Calculated properties

Hf0.5Zr0.5O2 in the monoclinic P21/c phase, Nb substituting on 12.5% of cation sites and N on 6.25% of anion sites, fully relaxed, single Hf14Zr14Nb4O60N4 SQS by r2SCAN+rVV10 => mean Z* of Nb 6.06 e, mean Z* of Hf 5.27 e, mean Z* of Zr 5.33 e, mean Z* of O -2.66 e, mean Z* of N -3.19 e
BF2 on Mo(111) by rev-vdW-DF2 => net Bader charge of the adsorbate -0.61 e, change in work function due to adsorption of one adsorbate per 1.2 nm² 0.12 eV, highest-frequency harmonic mode of the adsorbate 988 cm-1
an isolated pair of neutral Sr and Xe atoms, lowest electronic state found, the interaction energy over the bare nuclei's repulsion by scalar-relativistic r2SCAN (remark: not checked against measurements) => V(r)/[Z₁Z₂e²/(4πε₀r)] at a separation of 1.4 Å 0.00336, V(r)/[Z₁Z₂e²/(4πε₀r)] at a separation of 1.5 Å 0.00265, V(r)/[Z₁Z₂e²/(4πε₀r)] at a separation of 1.6 Å 0.00208, V(r)/[Z₁Z₂e²/(4πε₀r)] at a separation of 1.8 Å 0.00125, V(r)/[Z₁Z₂e²/(4πε₀r)] at a separation of 2 Å 0.000751, V(r)/[Z₁Z₂e²/(4πε₀r)] at a separation of 2.2 Å 0.000447
hydroxylated (101) face of α-cristobalite SiO2 with 4.9 OH nm⁻² present as single silanols, band of the Si-O stretch of OH bonded to Hf and Si (mixed with the motion of the slab's own bonds; one mode per cell) at the reacting site before the step O-HfCl3* + NH3 → O-HfCl2(NH2)* + HCl (earlier: HfCl4 binds at O-H and loses Cl as HCl), slab model with a cell area of 1.6 nm² by DFT-PBEsol => mean bond length ⟨r⟩ of the stretching bonds 1.685 Å
amorphous In-Ga oxide (In:Ga = 1:1), O atom (bonded to 3 In and 1 Ga; 2.73 Å from the defect) at an O vacancy (charge 0; the missing O was bonded to 1 In and 2 Ga; nearest metals Ga at 1.4 Å, Ga at 1.6 Å, In at 2.6 Å, In at 3.8 Å and In at 3.9 Å) by HSE06 on r2SCAN geometries (remark: such values missed their lab check; a learned potential made the glass) => oxygen-17 quadrupolar coupling C_Q 1.60 MHz
ClF3/Si(111):H, with each top-layer Si bonded to a single H, molecular adsorption, coverage 0.87 nm⁻² by r2SCAN+rVV10 (remark: at best metastable, as a reacted form is lower in r2SCAN+rVV10) => net Bader charge of the adsorbate -0.23 e, vacuum energy level shift on adsorption 0.62 eV
the gas-phase ion-pair formation e⁻ + CHFI2 → CHI2⁺ + F⁻ + e⁻ by PBE0-D3(BJ)//ωB97X-D3(BJ) (remark: not checked against measurements) => reaction threshold energy from thermochemistry at 0 K 8.92 eV
pseudomorphic Pt on Ir(100) by DFT-PBEsol (remark: the same calculation in r2SCAN+rVV10 missed its lab check on wetting) => energy per atom to add ML 1, referenced to strain-free bulk metal (negative if wetting) -0.53 eV, formation energy per atom of monolayer 2 relative to the unstrained bulk metal 0.04 eV, formation energy per atom of monolayer 3 relative to the unstrained bulk metal 0.07 eV, γ(1 ML/substrate) − γ(bare substrate), with μ_metal = E_bulk -1.15 J/m2, energy of the substrate-capped first monolayer relative to the uncapped overlayer, per film atom 0.82 eV